1. SnPbO2 [Pm], 1 + 1 superlattice: LDA effective mass of electrons 0.30 m_e
2. CaPbTl2Se2Br2 [R3m], 1 + 1 superlattice: rev-vdW-DF2 effective mass of electrons 0.53 m_e
3. SrCdBiH [P4/nmm]: PBEsol effective mass of electrons 0.18 m_e
4. SrMgPH [P-6m2]: r²SCAN (remark: doubtful: the cell's symmetry or starting geometry may have kept it from a lower structure) effective mass of electrons 0.35 m_e
5. tetragonal barium peroxide [I4/mmm]: HSE06 effective mass of electrons 0.56 m_e
6. RbHTe [P21/m]: LDA effective mass of electrons 0.29 m_e
7. Tl2Ag2SeS [P21/m], 2 + 2 superlattice: PBEsol (remark: doubtful: the gap is so narrow that the bands may be inverted) effective mass of electrons 0.13 m_e
8. rutile-type ZrO2 [P42/mnm]: HSE06 (remark: doubtful) effective mass of electrons 0.79 m_e
9. CdZn5Se3S3 [R3], 1 + 1 superlattice: PBEsol effective mass of electrons 0.13 m_e
10. LiNbFeSn [F-43m]: PBEsol effective mass of electrons 0.41 m_e
11. ordered Cs0.75Rb0.25SnSb [Cm]: r²SCAN-L effective mass of electrons 0.16 m_e
12. LaGaSe2 [Pmn21]: MS-PBEl effective mass of electrons 0.58 m_e
13. ordered Cs0.5Rb0.5HTe [P21/m], 2 + 2 superlattice: r²SCAN+D3(BJ)-ATM (remark: doubtful) effective mass of electrons 0.71 m_e
14. RbTlF2 [Amm2], 1 + 1 superlattice: LDA effective mass of electrons 0.42 m_e
15. ordered NaSr0.5Ca0.5Sb [P-4m2], 1 + 1 superlattice: PBEsol (remark: doubtful) effective mass of electrons 0.62 m_e
16. ordered AlSiSb0.5P0.5 [Pm], 1 + 1 superlattice: PBEsol effective mass of electrons 0.28 m_e